Calculations on R3m InGaZnO4 with 11.1% of the Zn atoms replaced by Ti (1.4×10²¹ cm⁻³) (periodically doped crystal, Ga and Zn segregated by layer, neutral dopants, cell held at the pristine r2SCAN size and shape, no spin-orbit interaction) with TASK on r²SCAN geometries (remark: not checked against measurements) yield a mean energy of the minority-spin Ti d level in the conduction band (above the valence band edge) of 5.59 eV, a bottom of the minority-spin Ti d level in the conduction band (above the valence band edge) of 5.56 eV, a top of the minority-spin Ti d level in the conduction band (above the valence band edge) of 5.74 eV, a filling of the minority-spin Ti d level in the conduction band of 0.0 % and a share on Ti of the minority-spin Ti d level in the conduction band of 78 %.
With HSE06 on r²SCAN geometries, we obtain for R3m InGaZnO4 with 11.1% of the In atoms replaced by Ti (1.4×10²¹ cm⁻³) (periodically doped crystal, Ga and Zn segregated by layer, neutral dopants, cell held at the pristine r2SCAN size and shape, no spin-orbit interaction) (remark: not checked against measurements) a mean energy of the minority-spin Ti d level in the conduction band (above the valence band edge) of 6.43 eV, a bottom of the minority-spin Ti d level in the conduction band (above the valence band edge) of 6.23 eV, a top of the minority-spin Ti d level in the conduction band (above the valence band edge) of 6.67 eV, a filling of the minority-spin Ti d level in the conduction band of 0.0 % and a share on Ti of the minority-spin Ti d level in the conduction band of 52 %.